TiNbMoGa (space group P4mm) by r2SCAN -> plasma frequency 2.94 eV, rms Fermi velocity 3.70 ×10⁵ m/s, resistivity times mean free path 23.4 ×10⁻¹⁶ Ω m², lowest plasma frequency 2.93 eV, highest plasma frequency 2.94 eV, resistivity times mean free path along best axis 20.8 ×10⁻¹⁶ Ω m²
TiTa<sub>3</sub>C<sub>2</sub>As<sub>2</sub> (space group #156) by r2SCAN -> plasma frequency 4.23 eV, rms Fermi velocity 6.18 ×10⁵ m/s, resistivity times mean free path 17.7 ×10⁻¹⁶ Ω m², lowest plasma frequency 4.05 eV, highest plasma frequency 4.57 eV, resistivity times mean free path along best axis 15.4 ×10⁻¹⁶ Ω m²
Cu<sub>5</sub>AuAl<sub>2</sub> (space group #55) by r2SCAN -> plasma frequency 8.00 eV, rms Fermi velocity 10.5 ×10⁵ m/s, resistivity times mean free path 8.24 ×10⁻¹⁶ Ω m², lowest plasma frequency 7.92 eV, highest plasma frequency 8.14 eV, resistivity times mean free path along best axis 7.88 ×10⁻¹⁶ Ω m²
La2Sc2Ge2O (space group I4/mmm) by r2SCAN -> plasma frequency 2.11 eV, rms Fermi velocity 3.02 ×10⁵ m/s, resistivity times mean free path 36.5 ×10⁻¹⁶ Ω m², lowest plasma frequency 1.55 eV, highest plasma frequency 2.33 eV, resistivity times mean free path along best axis 31.2 ×10⁻¹⁶ Ω m²
HgCrCl3 (space group R-3) by r2SCAN+U+rVV10 -> plasma frequency 0.61 eV, rms Fermi velocity 1.64 ×10⁵ m/s, resistivity times mean free path 304 ×10⁻¹⁶ Ω m², lowest plasma frequency 0.22 eV, highest plasma frequency 0.73 eV, resistivity times mean free path along best axis 235 ×10⁻¹⁶ Ω m²
HfRh<sub>5</sub>Al<sub>4</sub> (space group #123) by r2SCAN -> plasma frequency 4.28 eV, rms Fermi velocity 6.58 ×10⁵ m/s, resistivity times mean free path 19.7 ×10⁻¹⁶ Ω m², lowest plasma frequency 4.24 eV, highest plasma frequency 4.29 eV, resistivity times mean free path along best axis 18.9 ×10⁻¹⁶ Ω m²
CrBAsO (space group Pmc21) by r2SCAN -> plasma frequency 2.40 eV, rms Fermi velocity 4.33 ×10⁵ m/s, resistivity times mean free path 44.1 ×10⁻¹⁶ Ω m², lowest plasma frequency 0.85 eV, highest plasma frequency 3.96 eV, resistivity times mean free path along best axis 18.4 ×10⁻¹⁶ Ω m²
Ca2Ag3Al2 (space group C2/m) by r2SCAN -> plasma frequency 3.97 eV, rms Fermi velocity 5.55 ×10⁵ m/s, resistivity times mean free path 19.1 ×10⁻¹⁶ Ω m², lowest plasma frequency 2.45 eV, highest plasma frequency 5.09 eV, resistivity times mean free path along best axis 13.0 ×10⁻¹⁶ Ω m²
Sc6IrGa5 (space group Cmmm) by r2SCAN -> plasma frequency 2.55 eV, rms Fermi velocity 3.83 ×10⁵ m/s, resistivity times mean free path 34.2 ×10⁻¹⁶ Ω m², lowest plasma frequency 2.43 eV, highest plasma frequency 2.61 eV, resistivity times mean free path along best axis 31.3 ×10⁻¹⁶ Ω m²
Ni2PdAl2 (space group P4/mbm) by r2SCAN -> plasma frequency 5.27 eV, rms Fermi velocity 5.88 ×10⁵ m/s, resistivity times mean free path 11.2 ×10⁻¹⁶ Ω m², lowest plasma frequency 4.76 eV, highest plasma frequency 6.15 eV, resistivity times mean free path along best axis 7.28 ×10⁻¹⁶ Ω m²
MgFeZn (space group #74) by r2SCAN -> plasma frequency 2.58 eV, rms Fermi velocity 2.90 ×10⁵ m/s, resistivity times mean free path 23.1 ×10⁻¹⁶ Ω m², lowest plasma frequency 2.20 eV, highest plasma frequency 2.76 eV, resistivity times mean free path along best axis 18.1 ×10⁻¹⁶ Ω m²
Y<sub>4</sub>SiTe<sub>3</sub> (space group #13) by r2SCAN+rVV10 -> plasma frequency 3.15 eV, rms Fermi velocity 5.40 ×10⁵ m/s, resistivity times mean free path 28.3 ×10⁻¹⁶ Ω m², lowest plasma frequency 2.64 eV, highest plasma frequency 3.84 eV, resistivity times mean free path along best axis 20.1 ×10⁻¹⁶ Ω m²
YCo<sub>4</sub>As<sub>2</sub> (space group #136) by r2SCAN -> plasma frequency 2.65 eV, rms Fermi velocity 2.27 ×10⁵ m/s, resistivity times mean free path 22.1 ×10⁻¹⁶ Ω m², lowest plasma frequency 2.09 eV, highest plasma frequency 3.51 eV, resistivity times mean free path along best axis 14.2 ×10⁻¹⁶ Ω m²
Ag2MgGaTe4 (space group I-4) by r2SCAN+rVV10 -> plasma frequency 2.33 eV, rms Fermi velocity 3.05 ×10⁵ m/s, resistivity times mean free path 30.1 ×10⁻¹⁶ Ω m², lowest plasma frequency 2.29 eV, highest plasma frequency 2.39 eV, resistivity times mean free path along best axis 29.5 ×10⁻¹⁶ Ω m²
SnSiSe<sub>3</sub> (space group #162) by r2SCAN+rVV10 -> plasma frequency 2.40 eV, rms Fermi velocity 3.82 ×10⁵ m/s, resistivity times mean free path 38.1 ×10⁻¹⁶ Ω m², lowest plasma frequency 2.26 eV, highest plasma frequency 2.47 eV, resistivity times mean free path along best axis 37.3 ×10⁻¹⁶ Ω m²
Hf<sub>2</sub>Co<sub>7</sub> (space group #69) by r2SCAN -> plasma frequency 3.32 eV, rms Fermi velocity 2.44 ×10⁵ m/s, resistivity times mean free path 13.8 ×10⁻¹⁶ Ω m², lowest plasma frequency 2.46 eV, highest plasma frequency 3.80 eV, resistivity times mean free path along best axis 11.5 ×10⁻¹⁶ Ω m²